We ran r²SCAN on ZnSe (F-43m) with 6.25% of the Zn atoms replaced by Cu (1.4×10²¹ cm⁻³) (periodically repeated neutral dopants, lattice constants fixed at the undoped r2SCAN values, no SOC) (remark: not checked against measurements) and found that its rms hole–defect scattering matrix element of the dopant multiplied by supercell volume Ω, for q = 0.78 Å⁻¹ at 0.21 eV from the valence band maximum is 140 eV Å³. When BAs (F-43m) with 6.25% of the B atoms replaced by Cd (2.3×10²¹ cm⁻³) (periodically repeated neutral dopants, lattice constants fixed at the undoped r2SCAN values, no SOC) is calculated with r²SCAN (remark: not checked against measurements), the rms hole–defect scattering matrix element of the dopant multiplied by supercell volume Ω, for q = 0.93 Å⁻¹ at 0.52 eV from the valence band maximum is 170 eV Å³. When InP (F-43m) with Mn replacing 3.12% of the In atoms (6.1×10²⁰ cm⁻³) (neutral-dopant supercell, cell held at the pristine r2SCAN+rVV10 lattice, point symmetry -43m at the site, spin-orbit coupling omitted) is calculated with LAK on r2SCAN geometries (remark: not checked against measurements), the rms hole–defect scattering matrix element of the dopant multiplied by supercell volume Ω, for q = 0.53 Å⁻¹ at 0.23 eV from the valence band maximum is 120 eV Å³. When AlSb (F-43m) with Ge on 1.56% of the Sb sites (2.7×10²⁰ cm⁻³) (periodic array of neutral dopants, at the undoped r2SCAN+rVV10 lattice, no spin-orbit coupling) is calculated with LAK on r2SCAN geometries (remark: not checked against measurements), the rms hole–defect scattering matrix element of the dopant multiplied by supercell volume Ω, for q = 0.44 Å⁻¹ at 0.16 eV from the valence band maximum is 40 eV Å³. We ran r²SCAN on AlP (F-43m) with 6.25% of the Al atoms replaced by Mg (1.5×10²¹ cm⁻³) (periodically repeated neutral dopants, lattice constants fixed at the undoped r2SCAN values, no SOC) (remark: not checked against measurements) and found that its rms hole–defect scattering matrix element of the dopant multiplied by supercell volume Ω, for q = 0.81 Å⁻¹ at 0.16 eV from the valence band maximum is 68 eV Å³. We ran r²SCAN on CdTe (F-43m) with Na on 1.56% of the Cd sites (2.3×10²⁰ cm⁻³) (periodic array of neutral dopants, at the undoped r2SCAN+rVV10 lattice, no spin-orbit coupling) (remark: not checked against measurements) and found that its rms hole–defect scattering matrix element of the dopant multiplied by supercell volume Ω, for q = 0.42 Å⁻¹ at 0.12 eV from the valence band maximum is 35 eV Å³. When Zn-doped 3C-SiC (F-43m, 7.6×10²⁰ cm⁻³, 1.56% of C sites substituted) (periodically repeated neutral dopants, lattice constants fixed at the undoped r2SCAN values, no SOC) is calculated with LAK on r2SCAN geometries (remark: not checked against measurements), the rms hole–defect scattering matrix element of the dopant multiplied by supercell volume Ω, for q = 0.62 Å⁻¹ at 0.14 eV from the valence band maximum is 23 eV Å³.